First-principles data

Crystal, Space group, Method, ion-clamped dielectric constant, Lattice contribution to the static dielectric constant, Optical refractive index, Birefringence, sub-bandgap reflectance, Electronic polarisability [Å³ per formula unit]
HgGeS, No. 156, r²SCAN and r²SCAN+rVV10, 11.1, 2.24, 3.33, 0.497, 0.289, 13.8